crystal; symmetry; theory; remark; result
MoSi2O7; Pnc2; r²SCAN+rVV10; -; magnetic moment 0.00 μB/atom
Mg3Co4Ge3; P21/m; r²SCAN; -; volume 14.4 Å³/atom
NbCr4C3; R-3m; r²SCAN; -; "density 6.27 g/cm3; formation energy ΔE_cp relative to the most competing phases 41 meV atom⁻¹; crystal binding energy relative to isolated atoms 5.53 eV/atom; total density of states (TDOS) at E_F 0.22 per eV per atom"
TiFeAl; Cmcm; GGA-PBEsol; -; bulk modulus B_0 151 GPa
BaYCuTe3; Cmcm; an optimally tuned hybrid with spin-orbit coupling; -; calculated bandgap 1.26 eV
V2Cr3Si; P4/nmm; r²SCAN; -; volume 12.7 Å³/atom
SnMoN; P-1; r²SCAN+rVV10; -; volume 16.0 Å³/atom
Mg3ScN3; Ima2; r²SCAN; -; heat of formation -1.18 eV/atom
Al2NbVTe6; P3m1; r²SCAN+rVV10; -; heat of formation -0.49 eV/atom
ordered PrB2O4I0.5Cl0.5; P1; HSE; 4f levels left out; calculated direct band gap 3.93 eV
Ge2Se5; C2221; r²SCAN+rVV10; -; magnetic moment 0.00 μB/atom
Cu3VO6; P-1; HSE; -; volume 12.3 Å³/atom